| compound | space group | case | method | remark | result |
|---|---|---|---|---|---|
| ordered CdSiP0.5As1.5 | C2 | germanium dopant on a phosphorus site (Ge(P)), substitution level 1/4 | DFT-r2SCAN | - | total magnetization of the cell 1 μB; maximum site-projected spin moment 0.205 μB |
| Cs3MnI5 | I4/mcm | neutral Cs vacancy (11-fold site), 36-atom cell, from the pure elements | r2SCAN+rVV10 | doubtful: it includes the strain energy of another functional's geometry | energy of formation 4.66 eV |
| Ag8CuIn5 | P3m1 | platinum dopant on a silver site (Pt(Ag)) (site 2 of 8), 12.5% Pt substitution | DFT-r2SCAN | - | DOS within ~0.4 eV of EF 0.329 states/eV per atom |
| nickel diselenide | - | neutral antisite nickel on the selenium sublattice (Ni(Se)) in a sheet, supercell size: 36 atoms | r2SCAN+SOC | - | calculated highest occupied to lowest unoccupied eigenvalue gap 0.135 eV |
| Sn5Ge7Si4 | P3m1 | In substituting for Sn (next to 4 Ge), 1 in 15 | DFT-HSE06 | doubtful | total magnetization of the cell 0.000 μB; maximum site-projected spin moment 0.000 μB |
| ZnAlPS | - | slab cut parallel to the (11-20) plane, slab thickness of about 13 Å, surface indexed in the ordered cell | DFT (LDA) | - | ionisation energy 5.93 eV |
| Cs2RbFeF6 | Fm-3m | - | DFT-HSE06 | - | formation energy -2.86 eV per atom |
| Co7Ni2 | P-31m | - | PET-OMat-S (machine-learned potential) | - | lowest Γ-point phonon frequency excluding acoustic modes (imaginary reported as negative) 124.4 1/cm |
| GaAlNSb | Cc | arsenic dopant on a nitrogen site (As(N)), substitution level 1/8 | DFT (LDA) | doubtful: it includes the strain energy of another functional's geometry | substitution energy E_sub 1.23 eV |
| Sn3ZnO4 | Amm2 | - | r2SCAN+D3(BJ) | - | volume per atom 17.1 Å³ per atom |
| Ti3Ru2Pt | P4/mmm | (110) surface, 4.4 Å film | vdW-DF2 | doubtful: it includes the strain energy of another functional's geometry | surface energy per unit area 1.49 J/m^2 |
| YRhBi2(100) | P4/nmm | 9.0-Å-thick slab | DFT-PBEsol | - | DOS within ~0.2 eV of EF 0.688 states/eV per atom |
| Mn3Pt12Sn | P4/mmm | - | DFT-r2SCAN | - | DOS within ~0.4 eV of EF 0.628 states/eV per atom; spin polarization near the Fermi level 17.88 %; maximum site-projected spin moment 4.038 μB |
| BaMgO2 | P4/nmm | - | OFR2 | - | volume per atom 14.8 Å³ per atom |
| Cs2SrCdAs2 | P-4m2 | germanium dopant on an arsenic site (Ge(As)), substitution level 1/16 | DFT-r2SCAN | - | total magnetization of the cell 1 μB; maximum site-projected spin moment 0.487 μB |
| V3Ru5 | Pbam | - | DFT-PBEsol | - | lowest Γ-point phonon frequency excluding acoustic modes (imaginary reported as negative) 77.49 1/cm |